Calculated properties

Task: estimate the r2SCAN result for RhFe₂ [P4/mmm].
Answer: ΔH_f -0.19 eV per atom

Q: What does r2SCAN give for IrAgF₅ [C2/c]?
A: The elastic constant C44 is -0.2 GPa, the elastic constant C55 is 16.7 GPa, the elastic constant C66 is 2.6 GPa, the elastic constant C15 is -0.1 GPa, the elastic constant C25 is 10.7 GPa and the elastic constant C35 is -10.4 GPa.

Task: estimate the r2SCAN result for zavaritskite (bismuth oxyfluoride).
Answer: unsigned quadrupole coupling constant (QCC) of O 1.03 MHz, position of the highest-frequency peak in the oxygen NQR spectrum 0.308 MHz, main component V_zz of the EFG tensor at F -3.06 ×10²¹ V/m² and F-site field-gradient asymmetry parameter 0.00

Task: estimate the r2SCAN+U result for YNiSO₇H₃ [Pnma].
Answer: number of electrons in occupied 3p states per S atom 1.2, mean energy of the filled sulfur 3p states measured from the valence band edge -7.18 eV, number of electrons in occupied 2p states per O atom 5.0 and mean energy of the filled oxygen 2p states measured from the valence band edge -3.62 eV

Q: What does r2SCAN give for LiMgHf2Rh4 [R-3m]?
A: The N(E_F) is 0.34 per eV per atom.

Q: What does r2SCAN+rVV10 give for Sc₂TlI₆ [C2/m]?
A: The NN Sc–I separation is 2.87 angstrom and the NN Tl–I separation is 3.40 angstrom.

Task: estimate the r2SCAN+rVV10 result for C30H26N8NiO4S6 [P-1].
Answer: main component V_zz of the EFG tensor at Ni -17.1 ×10²¹ V/m², Ni-site field-gradient asymmetry parameter 0.23, unsigned quadrupole coupling constant (QCC) of Ni 67.1 MHz and position of the highest-frequency peak in the nickel NQR spectrum 33.9 MHz

Q: What does r2SCAN give for Ga₆MnHf₂ [C2/m]?
A: The volume is 16.7 Å³/atom.

Q: What does r2SCAN give for Zn₃CuMg [Cmcm]?
A: The ΔH_f is -0.07 eV per atom.

Task: estimate the r2SCAN+rVV10 shifted to the HSE06 gap result for C₂₂H₁₆Cl₄CuS₁₈ [P1̄].
Answer: refractive index n (λ → ∞) 2.59, optical permittivity ε_opt 6.72, index of refraction at 589 nm 2.04, Δn (long-wavelength limit) 0.594, Δn at 589 nm 1.260 and absorption threshold for vertical transitions at α = 1 μm⁻¹ 0.83 eV

Q: What does r2SCAN+rVV10 give for HgIBr3 [C2/m]?
A: The perceptual lightness L* is 43, the a* is 3, the CIE b* is -4 and the C*_ab is 5.

Task: estimate the r2SCAN result for Al₄Y₃Ge₂ [C2/m].
Answer: main component V_zz of the EFG tensor at Ge -1.78 ×10²¹ V/m², Ge-site field-gradient asymmetry parameter 0.23, unsigned quadrupole coupling constant (QCC) of Ge 8.44 MHz and position of the highest-frequency peak in the germanium NQR spectrum 1.40 MHz

Q: What does r2SCAN give for CdUO4 [R-3m]?
A: The density-of-states mass of conduction electrons is 14 m₀, the 300 K effective density of conduction-band states N_C is 1.3e+21 cm⁻³, the CB1–CB2 separation is 0.15 eV, the hole eff. mass is 1.6 m₀, the DOS effective mass m*_DOS (holes) is 6.7 m₀ and the effective density of states in the valence band at 300 K is 4.4e+20 cm⁻³.

Q: What does r2SCAN give for Ga₄RuNi₂Sr [R3̄m]?
A: The σ_abs/V for a small spherical nanoparticle in water at λ = 400–700 nm is 21 μm²/μm³ and the σ_abs/V for a small spherical nanoparticle in water at λ = 700–1350 nm is 5.3 μm²/μm³.

Task: estimate the r2SCAN+rVV10 result for PmPbTlBr₆ [P3̄1c] (remark: 4f levels left out).
Answer: E_hull 62 meV per atom, density ρ 5.06 g/cc and formation energy E_f calculated with spin–orbit coupling (SOC) -1.440 eV per atom

Q: What does r2SCAN give for Au₆Y₂Si₃ [P6̄2m]?
A: The main component V_zz of the EFG tensor at Y is 4.00 ×10²¹ V/m², the Y-site field-gradient asymmetry parameter is 0.00, the main component V_zz of the EFG tensor at Si is 1.42 ×10²¹ V/m² and the Si-site field-gradient asymmetry parameter is 0.04.

Q: What does r2SCAN+rVV10 give for CH₆BeBr₃P [Pc]?
A: The avg. Bader charge (Be) is 1.69 e, the avg. Bader charge (C) is -0.77 e, the avg. Bader charge (P) is 2.67 e, the avg. Bader charge (H) is -0.19 e and the avg. Bader charge (Br) is -0.82 e.

Task: estimate the r2SCAN+rVV10 result for La6As5Se [C2/m].
Answer: bulk modulus B 73 GPa

Q: What does r2SCAN+rVV10 give for C₁₆H₁₂N₂O₅Zn [P2₁]?
A: The bulk modulus B is 14 GPa.

Q: What does r2SCAN give for Sn₄PtPdSr₂ [Amm2]?
A: The real part of the dielectric constant at a wavelength of 633 nm is 2.8 and the Im(ε) at 633 nm is 14.

Q: What does r2SCAN+rVV10 give for VInTe₃ [P2₁/m]?
A: The effective mass of electrons is 0.33 m₀.

Task: estimate the r2SCAN+U+rVV10 result for FeCr₂O₁₀N [C2/m].
Answer: effective hole mass parallel to b 2.1 m₀, hole effective mass along [100] 3.6 m₀ and hole effective mass perpendicular to the ab plane 39 m₀

Q: What does HSE06 give for Na₄NpO₄(OH)₃·2H₂O [P1̄]?
A: The calculated smallest valence-to-conduction band separation at the same k-point is 3.59 eV, the calculated SOC-corrected band gap is 3.29 eV and the calculated min. direct gap (incl. SOC) is 3.30 eV.

Task: estimate the r2SCAN result for La2RhCuGe2 [P-6m2].
Answer: NN Cu–Ge separation 2.45 angstrom, NN Rh–Ge separation 2.45 angstrom and NN La–Rh separation 3.24 angstrom